Computed values

Compound, Symmetry, Method, Cell volume per atom [Å^3/atom]
Zn2Ca2P2Te, No. 194, r²SCAN+rVV10, 22.2